1. RbAgCrO4 [No. 63]: r2SCAN+rVV10 calculated band gap 1.72 eV
2. AgBiP2S6 [No. 149]: HSE06 net moment 0.00 μB/atom